DFT results

Formula & Symmetry & Functional & Result & experimental value \\
\hline
tetragonal Mo$_8$VTiHf$_2$ & P$\bar{4}$m2 & PET-OMat-S (machine-learned potential) & G$_H$ 57.04 GPa; Young's modulus (Voigt–Reuss–Hill average) 156.2 GPa; c$_{11}$ 280.8 GPa; c$_{12}$ 146.6 GPa; c$_{13}$ 169.4 GPa; c$_{33}$ 256.9 GPa & - \\
monoclinic C$_8$N$_4$H$_{24}$BrCl & P2$_1$ & DFT-r2SCAN & G$_H$ 5.66 GPa; Young's modulus (Voigt–Reuss–Hill average) 14.60 GPa; mixing enthalpy with respect to P21/c C$_4$N$_2$H$_{12}$Br and P21/c C$_4$N$_2$H$_{12}$Cl 0.333 meV atom⁻¹; ν$_{VRH}$ 0.291; polycrystalline longitudinal sound velocity 3.657 km/s; speed of sound (shear waves, polycrystal) 1.987 km/s & - \\
rutile MgF$_2$ & - & PBE0 & G$_H$ 54.09 GPa; Young's modulus (Voigt–Reuss–Hill average) 137.6 GPa; c$_{11}$ 138.6 GPa; c$_{12}$ 87.83 GPa; c$_{13}$ 62.78 GPa; c$_{33}$ 204.6 GPa & shear modulus = 54.7 GPa, Young's modulus = 117 GPa (tetragonal, ceramic), C11 = 138 GPa (single crystal), C12 = 88 GPa (single crystal), C13 = 62 GPa (single crystal), C33 = 201 GPa (single crystal) \\
MgCd4Zn3S8 & Cm & DFT-PBEsol & G$_H$ 21.70 GPa; Young's modulus (Voigt–Reuss–Hill average) 58.62 GPa; ν$_{VRH}$ 0.351 & - \\